First-principles data

the reaction Ir(CH2CHCH2)(CO)3* → Ir(CH2CHCH2)(CO)2* + CO* on Ir(111) precovered with 3.1 CH2CHCH2 per nm², 1.61 nm² cell by r2SCAN+rVV10//rev-vdW-DF2 (remark: the same calculation in rev-vdW-DF2 missed its lab check on clean surfaces' barriers) → apparent activation energy relative to the gas-phase reactant -3.60 eV
corundum (aluminum(III) oxide), lanthanum–yttrium defect pair (La<sub>Al</sub>–Y<sub>Al</sub>), charge -1, spin 1/2, about C1 symmetry, nucleus: La with 9 O at 2.18 to 3.06 Å, part of the defect, 3.37 Å from the atom with the most spin by HSE (remark: hardly checked against measurements for such a metal; the isotropic part lacks core polarization) → A<sub>iso</sub>(¹³⁹La) 123 MHz, anisotropic HF constant b of ¹³⁹La (defined by A∥ = a + 2b) 7.80 MHz